| Compound | Symmetry | System | Theory | Remark | N(E) within ~0.4 eV of EF [states/eV per atom] |
|---|---|---|---|---|---|
| Sn3Ge8Si3 | Cm, No. 8 | - | PBEsol | doubtful: it relaxed to a cell whose proportions differ from the given one's by over 8% | 0.100 |
| SrFe2P4 | I4/mmm, No. 139 | - | OFR2 | - | 0.559 |
| Mg2YCu2Ge2 | R-3m, No. 166 | Si substituting for Ge (Si_Ge), 1 in 14 | r2SCAN | - | 0.189 |
| Sr2CuO3 | Immm, No. 71 | Zr substituting for Cu (Zr_Cu), 1 in 5 | r2SCAN | - | 0.245 |
| Ti2Rh6B | Fm-3m | Zr substituting for Ti, 1 in 8 | LDA | - | 0.556 |
| LuIr3B2 | P6/mmm, No. 191 | Sr substituting for Lu (Sr_Lu), 1 in 6 | r2SCAN-L | - | 0.335 |
| Ag6Zn6Sn | C2/m | neutral B interstitial, 26-atom cell | HISS | - | 0.202 |
| Mg14NbBi | P-6m2, No. 187 | neutral Mg-site vacancy (V_Mg) (next to 12 Mg), 48-atom cell | r2SCAN | - | 0.453 |